| Formula | Symmetry | Theory | L* | a* value | CIELAB b* | C* (CIELAB color) |
|---|---|---|---|---|---|---|
| AgCa5Zn2 | I4/mcm | r2SCAN | 89 | 0.00 | -1 | 1 |
| MgFeGa | P4/nmm | r2SCAN | 77 | 3 | 5 | 5 |
| K3AgSe4 | Immm | r2SCAN+rVV10 | 37 | 12 | -18 | 21 |
| IrNi2Si | P4/mmm | r2SCAN | 84 | 0.00 | 3 | 3 |
| TiNbCP | P63mc | r2SCAN | 76 | -2 | 3 | 3 |
| As2Cu2GeSiZr2 | P-4m2 | r2SCAN | 75 | -2 | 3 | 4 |
| Hg3Zr5 | P4/mmm | r2SCAN | 78 | 0.00 | 2 | 2 |
| Al3GaY2Zn4 | P-4m2 | r2SCAN | 81 | -2 | 2 | 3 |
| Mo2PtTa3 | P4/mmm | r2SCAN | 84 | -1 | 6 | 6 |
| SiTaV | P4/nmm | r2SCAN | 79 | -2 | 2 | 2 |
| FeIr2MnTa2Zn2 | P-4m2 | r2SCAN | 75 | 0.00 | 0.00 | 0.00 |
| Sr3Fe2PdO9 | P-3m1 | r2SCAN+U | 64 | -7 | 3 | 8 |
| MgRh4Sc2Zr | R-3m | r2SCAN | 71 | 8 | 8 | 12 |
| CaY3Pd12 | P4/mmm | r2SCAN | 74 | -2 | -8 | 9 |
| Ba2Au3InSb4 | P-4m2 | r2SCAN+rVV10 | 75 | -1 | 0.00 | 1 |
| IrPd2Y5 | Pbam | r2SCAN | 76 | 1 | 17 | 17 |
| Ir2CrAl | P4/mmm | r2SCAN | 78 | 4 | -4 | 5 |
| GaMg4Sr | Cmcm | r2SCAN | 86 | -2 | -2 | 3 |
| P3SbSe2Y6 | C2/m | r2SCAN | 59 | 0.00 | -6 | 6 |
| As2PdY2 | P63mc | r2SCAN | 71 | 6 | 4 | 7 |
| CoCu2Ni | R3m | r2SCAN | 85 | 1 | 4 | 5 |
| Au2InTe | P4/mmm | r2SCAN | 87 | -2 | -5 | 5 |
| YSc2MgRh4 | R-3m | r2SCAN | 75 | 5 | 14 | 15 |
| Ca6NOSn2 | Fm-3m | r2SCAN | 60 | -3 | -3 | 4 |